DFT results

* Pt2Th in I4/mmm, No. 139, (112) surface plane: r2SCAN surface energy 1.40 J m⁻²
* CdGeP2 chalcopyrite: r2SCAN lattice contribution to the thermal conductivity at 300 K, maximized over direction (Boltzmann equation, r2SCAN functional) 13.97 W m-1 K-1